Computed values

formula; space group; case; theory; remark; result
B2 TiPt; Pm-3m; -; r2SCAN; -; extinction coefficient at 589 nm 1.769
Fe6GaGe; P-6m2, #187; -3% biaxial strain in the (0001) plane; PBEsol; doubtful: two programs disagree under PBEsol; "extinction coefficient at 589 nm 4.001; extinction coefficient at 193 nm 2.107"
TiTaCr2N4; Pmm2, #25; at 4.5 GPa; PBEsol; doubtful: two programs disagree under PBEsol; "extinction coefficient at 589 nm 3.145; extinction coefficient at 193 nm 1.764"
CuCd2GaS4; Pmn21, #31; on the lattice of CuCd2GaSe4; r2SCAN; doubtful; extinction coefficient at 589 nm 0.301
In4AlP4Sb; Imm2; -3% biaxial strain in the (001) plane; HSE06; doubtful; extinction coefficient at 589 nm 0.231
CuF3; C2/m; -; SOGGA11-X; -; extinction coefficient at 589 nm 0.000
naquite (FeSi); -; -; PBEsol; doubtful: two programs disagree under PBEsol; extinction coefficient at 589 nm 2.097
Pb4SSe2Te; Fmmm; -; PBEsol; doubtful; extinction coefficient at 589 nm 3.697
Ti3Co2RuSi3; Amm2, #38; -; PBEsol; doubtful: two programs disagree under PBEsol; extinction coefficient at 589 nm 3.768
AgSn; Cmmm; -; PBEsol; doubtful; extinction coefficient at 589 nm 4.512
Ag2Bi2ZrO4Se2; I4/mmm, #139; +1.5% biaxial strain in the (001) plane; r2SCAN; doubtful; extinction coefficient at 589 nm 0.925
Ag3CuS2; I41/a, #88; +0.8% biaxial strain in the (001) plane; PBEsol; doubtful; extinction coefficient at 589 nm 1.335
ordered W0.75Mo0.25O3; I4mm, #107; +1.2% uniaxial strain along [100]; r2SCAN; doubtful; extinction coefficient at 589 nm 0.474
α-Cr; -; +1% biaxial strain in the (001) plane; r2SCAN; doubtful: two programs disagree under PBEsol; "extinction coefficient at 589 nm 4.167; extinction coefficient at 193 nm 2.329"
Hf6CrSn2; P-62m; -; PBEsol; doubtful: two programs disagree under PBEsol; extinction coefficient at 589 nm 2.942
CoPS; Pca21; -; HSE06; doubtful: two programs disagree under PBEsol; extinction coefficient at 589 nm 0.000
V4GaPb; P4/mmm, #123; -; PBEsol; doubtful: two programs disagree under PBEsol; extinction coefficient at 589 nm 2.716
Mo4GeC2P; P-6m2, #187; -; r2SCAN; doubtful: two programs disagree under PBEsol; extinction coefficient at 589 nm 3.589
Hf6CoGa2; P-62m; -; r2SCAN; doubtful: two programs disagree under PBEsol; "extinction coefficient at 589 nm 2.547; extinction coefficient at 193 nm 2.050"
Pb3CdSe4; I4/mmm, #139; -; HSE12s; doubtful; extinction coefficient at 589 nm 1.243
HfTiP; P-62m, #189; +1% uniaxial strain along [11-20]; r2SCAN; doubtful: two programs disagree under PBEsol; extinction coefficient at 589 nm 3.921
Lu3ScSb4; Pm-3m, #221; -; PBEsol; doubtful; extinction coefficient at 589 nm 2.193
Au2CdGeS4; Pmn21; -; HSE06; doubtful; extinction coefficient at 589 nm 0.000
Sn2BiAsSe2S3; Cm, #8; -; r2SCAN; doubtful; extinction coefficient at 589 nm 2.237